formula  symmetry  method  magnetisation [T]  size of the spin polarisation at Fermi level [%]  lead of parallel spins over the best other order [meV per magnetic atom]  measured
YFeCo3B  P6/mmm  DFT (r2SCAN)  0.00  0.00  -8  saturation moment per atom = 0.717 μB